Formula & Symmetry & Case & Method & Remark & Softest optical mode frequency at q = 0 (negative if unstable) [1/cm] \\
\hline
YAl2N3 (yttrium aluminum nitride) & P-3m1, trigonal & - & PET-MAD-S 1.6+D3(BJ) (machine-learned potential) & - & 163.7 \\
intermetallic RhPt & R-3m, rhombohedral & +1.2% [1-100]/[11-20] shear strain & GGA-PBEsol & - & 124.3 \\
intermetallic RhIrAl2 & P4/mmm, tetragonal & - & GGA-PBE & - & 128.8 \\
rock-salt CaTe & - & uniaxially strained by +2% along [001], zero transverse strain & PET-MAD-S 1.6 (machine-learned potential) & - & 133.7 \\
Li2O & Pn-3m & - & WC & - & -106.5 \\
ordered AlTa0.5Nb0.5O4 & Immm, orthorhombic & - & MACE-MPA-0 (machine-learned potential) & - & -77.15 \\
Ti3IrSi4 (titanium iridium silicide) & Pm, monoclinic & - & PET-OMat-S (machine-learned potential) & - & 105.0 \\
BeSeO4 & I-4, tetragonal & keeping the BeSO4 lattice & r²SCAN & - & 205.8 \\
FeCo2NiB4 & Pm & - & PET-OMat-S (machine-learned potential) & - & 185.4 \\
Li2VNbO6 (lithium vanadium niobium oxide) & R-3, rhombohedral & keeping the Li2TaNbO6 lattice & GGA-PBEsol & doubtful: a control may not isolate what it is meant to, or may not be quite as described & -336.0 \\
ordered Ga0.6Al0.4P & I-4m2, tetragonal & keeping the Ga3Al2As5 lattice & GGA-PBE & - & 76.87 \\
HfCdMgGeO6 & R3, rhombohedral & - & SevenNet-0 (machine-learned potential) & - & 86.31 \\